formula & system & functional & remark & most-stable-site segregation energy, bulk NiSi same-site reference, negative when bound [eV] \\
\hline
Ti-for-Ni substitution at the (101) twin boundary of MnP-structure NiSi & 0.99 solute atoms per nm² & RPBE & not checked against measurements; a lower structure may exist & -1.07 \\